Simulation summary

OFR2 predicts that C₁₂H₁₁Cl₃CoN₆ [No. 2] (at 2 GPa) has a net magnetic moment μ of 0.09 Bohr magnetons per atom.
HSE06 hybrid DFT gives CrPt₉Ag₂ [No. 123] a calculated band gap of 0.00 eV.
MACE-MPA-0+D3(BJ) (machine-learned potential) gives ordered Sn₀.₈Ge₀.₂S₀.₈Se₁.₂ [No. 156] a ΔHf of -0.40 eV per atom.
r2SCAN meta-GGA gives Sc2OsNi [P4/mmm] an atomic volume of 16.1 Å3/atom.
PBEsol+DMFT predicts that MnCo₂Ga₃ [No. 123] (at 4 GPa) has a largest screened d-shell local moment in the paramagnetic phase of 2.237 μ_B and a largest instantaneous d-electron local moment of 2.766 μ_B.
r²SCAN+D3(BJ) gives TeI4 [I41/amd] (+2.25% uniaxial strain along [001]) a lattice parameter a of 16.90 angstrom, a cell parameter along the c axis of 12.12 angstrom, a calculated density of 4.879 g cm⁻³, an average nearest-neighbor distance ⟨dNN⟩ of 2.871 angstrom, a shortest bond length from Te to its first coordination sphere of 2.775 angstrom and a longest Te bond length in the first coordination shell of 2.786 angstrom. Measurements on unstrained TeI4 (tetragonal, I41/amd) find a = 16.12, c = 11.2 Å (X-ray diffraction) and a density of 5.7 g/cm³.
HSE06 hybrid DFT gives ordered Ta₁.₅Nb₀.₅SnS₆ [No. 1] a calculated direct band gap of 1.188 eV.
PBEsol+D3(BJ) predicts that CH₄N₂Se [No. 129] has a hole effective mass mh* harmonically averaged over directions of 1.619 m₀.
rVV10 predicts that C₁₀H₁₀AgN₂S₈ [No. 2] has a D(E) averaged from about 0.4 eV below to about 0.4 eV above EF of 0.180 states/eV per atom.
DFT (PBEsol) predicts that CsLi₂Cl₃ [No. 115] (fixed CsLi₂Br₃ cell) has an arithmetic mean of the Voigt and Reuss shear moduli of 6.79 GPa, an E_Hill of 16.48 GPa, an elastic stiffness coefficient c11 of 23.25 GPa, an elastic stiffness coefficient c12 of 0.20 GPa and an elastic stiffness coefficient c13 of 5.47 GPa.
r2SCAN meta-GGA gives IrNi5 [P-62m] (-1.5% biaxial strain in the (0001) plane) (remark: doubtful) an orbital moment of the most magnetic element of 0.054 μ_B, a strain energy of 7.618 meV atom⁻¹ and a mean biaxial stress (tension positive) of -7.820 GPa.
MACE-MPA-0+D3(BJ) (machine-learned potential) predicts that BaHfSb₂O₈ [No. 164] (remark: without LO-TO splitting) has a top zone-centre optical mode of 900 cm^-1.
DFT (PBEsol) predicts that SnHg₅Se₃TeS₂ [No. 8] has a mean Hg-site bond distance (CN = 6) of 2.873 angstrom.
MS1 gives W₄GaTe₄Se₄ [No. 216] a D(E) averaged from about 0.4 eV below to about 0.4 eV above EF of 0.610 states/eV per atom.
MACE-MPA-0 (machine-learned potential) predicts that SrRhNiBiSb [No. 129] (strained +2.25% in shear between [100] and [001]) has a strain energy of 0.751 meV atom⁻¹ and a τ of 0.508 GPa.
optB86b-vdW+SOC predicts that Ti6AlSnC2 [Fm-3m] has a calculated band gap of 0.00 eV.
DD-RSH-CAM predicts that LaAuTe₂ [No. 58] has a calculated band gap of 2.15 eV.
r2SCAN meta-GGA predicts that Sr₂CuZn₂Sb₃ [No. 194] has a lattice parameter a of 4.520 angstrom, a cell parameter along the c axis of 24.30 angstrom, a calculated density of 5.676 g cm⁻³, an average nearest-neighbor distance ⟨dNN⟩ of 2.843 angstrom, a shortest bond length from Zn to its first coordination sphere of 2.710 angstrom and a longest Zn bond length in the first coordination shell of 2.787 angstrom.
DFT (PBEsol) predicts that CdZnGeSe4 [I-4] has an effective mass of electrons of 0.11 m₀.
BEEF-vdW gives CO2-III [Cmce] (at 4 GPa) an effective mass of electrons of 0.77 m₀.
r2SCAN meta-GGA predicts that calcium nitride [No. 194] has an arithmetic mean of the Voigt and Reuss shear moduli of 32.70 GPa, an E_Hill of 85.21 GPa, an elastic stiffness coefficient c11 of 117.4 GPa, an elastic stiffness coefficient c12 of 70.97 GPa and an elastic stiffness coefficient c13 of 43.07 GPa.
PET-OMat-S (machine-learned potential) predicts that WZn₁₂ [No. 204] (remark: without LO-TO splitting) has a top zone-centre optical mode of 194 cm^-1.
MACE-MPA-0 (machine-learned potential) predicts that Pt₂Pd₂Co₅ [No. 12] has an atomic volume of 13.2 Å3/atom.
DFT-LDA gives Au₃Sn [No. 225] a D(E) averaged from about 0.2 eV below to about 0.2 eV above EF of 0.207 states/eV per atom.
GW (G0W0@HSE06) predicts that InAl₅P₅Sb [No. 8] has a calculated band gap of 1.69 eV.
PET-OMat-S (machine-learned potential) gives Cu₄NiAl₅ [No. 123] (remark: without LO-TO splitting) a top zone-centre optical mode of 335 cm^-1.
PBEsol+SOC gives UCoSb₂ [No. 129] (remark: not the ground state) a calculated band gap of 0.00 eV.
MACE-MPA-0 (machine-learned potential) gives RuZr2N [Immm] an arithmetic mean of the Voigt and Reuss shear moduli of 40.95 GPa, an E_Hill of 112.3 GPa, a Poisson's ratio from the Hill-averaged bulk and shear moduli of 0.371, a polycrystalline longitudinal sound velocity of 5.145 km s⁻¹, a polycrystalline shear wave velocity of 2.326 km s⁻¹ and a Debye characteristic temperature from elastic data of 307.9 K.
DFT (PBEsol) gives CoMn3 [P4/nmm] (remark: doubtful) an elastic stiffness coefficient c13 of 173.3 GPa, an elastic stiffness coefficient c33 of 359.0 GPa, an elastic stiffness coefficient c44 of 196.1 GPa, a max. atomic spin moment ms of 0.687 μ_B, a Poisson's ratio from the Hill-averaged bulk and shear moduli of 0.247 and a polycrystalline longitudinal sound velocity of 6.964 km s⁻¹.
r2SCAN meta-GGA predicts that Cr₃Ni₂ [No. 123] (remark: doubtful) has a bulk modulus B0 of 157 GPa.
TPSS gives Zn3Pb5Se4Te4 [Cm] (on the lattice of Zn3Hg5Se4Te4) a calculated band gap of 0.42 eV.
mBEEF gives Li4CoSn2S7 [C2] (remark: doubtful) an effective mass of electrons of 1.86 m₀.